With DFT-r2SCAN, we obtain for Na₂OsO₄ (sodium osmium oxide) (space group P6̄2m, No. 189) a shortest Os–O distance of 1.78 angstrom and a shortest Na–O distance of 2.26 angstrom. Calculations on substitutional chlorine on the oxygen site (Cl_O) in hafnium oxysulfide (HfOS) (space group P2₁3, No. 198) with r2SCAN with HSE06 band edges yield a transition level ε(1+/0) measured from the VBM of 3.73 eV and a transition level ε(1+/0) measured down from the CBM of 0.28 eV. Calculations on the (1 0 2) face of potassium hexafluoroniobate(V) (KNbF₆) (space group P4₂/mcm, No. 132) (F-terminated, with F and F beneath) with DFT-r2SCAN yield a surface energy σ of 0.13 J/m^2. Calculations on an oxygen vacancy (V_O) in AgNb₃O₈ (silver niobium oxide) (space group Ibam, No. 72) (crystallographic position 8j, x/a = 0.11, y/b = 0.57, z/c = 0) with r2SCAN with HSE06 band edges (remark: further charges may be stable) yield an emission FWHM at 300 K for hole capture in charge state 0 of 0.52 eV. With r2SCAN with HSE06 band edges, we obtain for a magnesium vacancy (V_Mg) in MgSn₂O₅ (magnesium tin oxide) (space group Cmcm, No. 63) a number of unpaired electrons in the +3 charge state of 1, a number of unpaired electrons in the +2 charge state of 0.00, a number of unpaired electrons in the +1 charge state of 1, a number of unpaired electrons in the 0 charge state of 0.00, a number of unpaired electrons in the -1 charge state of 1 and a number of unpaired electrons in the -2 charge state of 0.00. With r2SCAN with HSE06 band edges, we obtain for Ba vacancy in BaSi2P2 (space group P42mc) (site 2a at 0 0 0, in the growth that favours it most) (remark: further charges may be stable) a defect formation energy at mid-gap of 0.47 eV. Calculations on interstitial lithium (Liᵢ) in triclinic tungstic oxide (space group P1̄, No. 2) (Δμ at the growth limit of lowest defect ΔH_f) with r2SCAN with HSE06 band edges yield a defect formation energy at mid-gap of -1.16 eV. With r2SCAN+U, we obtain for a random substitutional alloy of LaTi₀.₅Sc₀.₅O₃ (space group Pnma, No. 62) a mean first-shell distance R for Ti–O pairs of 2.06 angstrom and a mean first-shell distance R for Sc–O pairs of 2.10 angstrom. With DFT-r2SCAN, we obtain for the (1 1 0) face of cubic indium mononitride (InN-terminated, with InN beneath) a change in distance of the outermost In atoms from the slab midplane on relaxation of -0.19 angstrom and a change in distance of the outermost N atoms from the slab midplane on relaxation of 0.03 angstrom. Calculations on substitutional aluminum on the titanium site (Al_Ti) in TiSn₇O₁₆ (titanium tin oxide) (space group Immm, No. 71) (Δμ at the growth limit of lowest defect ΔH_f) with r2SCAN with HSE06 band edges (remark: further charges may be stable) yield a formation energy (charge 0, Fermi level at VBM) of 1.70 eV and a formation energy (charge -1, Fermi level at VBM) of 2.63 eV. Calculations on the (101̄0) face of GdAgSi (gadolinium silver silicide) (space group P6̄2m, No. 189) (terminated by a half-occupied layer of GdAgSi, with Ag beneath) with DFT-r2SCAN yield a directionally averaged tensile surface stress of 0.3 N/m. Calculations on Li on Be's site in wurtzite BeO (space group P63mc) with r2SCAN with HSE06 band edges (remark: further charges may be stable) yield a transition level ε(0/1-) measured from the VBM of 1.85 eV and a transition level ε(0/1-) measured down from the CBM of 7.72 eV.